{"formula": "cubic Y2O3", "sg": "Ia-3", "case": "N on O's site next to a vacancy of Y, charge +1, spin 1/2, on the Y site with 6 O at a mean 2.28 Å, about C1 symmetry, nucleus: Y with 6 O at 2.21 to 2.43 Å and 1 N at 2.87 Å, 2.87 Å from the atom with the most spin", "xc": "DD-PBE0 on HSE06 geometries", "remark": "the isotropic part lacks core polarization", "isotropic ⁸⁹Y hyperfine coupling a [MHz]": 4.03, "axial ⁸⁹Y hyperfine coupling b (A∥ = a + 2b) [MHz]": -0.43}